{"compound": "RuCoPbO6 (ruthenium cobalt lead oxide)", "space_group": "P312", "method": "HSE12s", "highest spin magnetic moment among all atomic sites [μ_B]": 1.772}